Simulation summary

r2SCAN+D3(BJ)+SOC run on Mg-La-Ag compound MgLa3Ag4 (space group #123), V(Ag)^0 (13-fold site), 32-site supercell, all Δμ = 0 relative to the elemental phases (remark: doubtful: it includes the strain energy of another functional's geometry) finished: formation energy = 1.02 eV
r²SCAN run on Ti-Cu compound TiCu5 (space group #216), V(Ti)^0, supercell of 24 atoms, under copper-rich conditions finished: formation energy = 2.20 eV
LDA run on CsK2CdF5 (cesium potassium cadmium fluoride) (space group #71), K(i)^0, 36-site supercell, all Δμ = 0 relative to the elemental phases (remark: doubtful: it includes the strain energy of another functional's geometry) finished: formation energy = -0.05 eV
MACE-MPA-0+D3(BJ) (machine-learned potential) run on ZrSnS3Se (space group #8), V(Se)^0, 36-site supercell, all Δμ = 0 relative to the elemental phases finished: formation energy = 1.23 eV